First-principles data

| crystal | symmetry | case | method | surface energy [J/m²] |
|---|---|---|---|---|
| orthorhombic Fe4V(001) surface | Fmmm, no. 69 | - | DFT-r2SCAN | 2.49 |
| monoclinic Ga7BiSe20(10-1) surface | Cm, no. 8 | - | r2SCAN+rVV10 | 0.14 |
| triclinic RuCd3Hg8Te12(101) surface | P1, no. 1 | - | DFT-r2SCAN | 0.23 |
| tetragonal ordered HgTe0.2S0.8(100) surface | I-4m2, no. 119 | - | r2SCAN+rVV10 | 0.32 |
| rhombohedral MoLa6O12(21-31) surface | R-3, no. 148 | - | DFT-r2SCAN | 0.65 |
| rhombohedral Ta2Ba3O8(10-11) surface | R-3m, no. 166 | - | DFT-r2SCAN | 0.63 |
| orthorhombic TcVHf(013) surface | Imma, no. 74 | - | DFT-r2SCAN | 2.84 |
| CaYCuAs2 | P63mc | (11-23) surface | DFT-r2SCAN | 1.11 |
| orthorhombic Re2MoTi3(150) surface | Cmmm, no. 65 | - | DFT-r2SCAN | 2.69 |
| triclinic MnCd31Se32(010) surface | P-1, no. 2 | - | DFT-r2SCAN | 0.30 |
| tetragonal lanthanum tantalate (LaTaO4) | P4/nbm, no. 125 | (111) surface | DFT-r2SCAN | 0.90 |
| Ir8As23S | Pm | (10-1) surface | DFT-r2SCAN | 1.29 |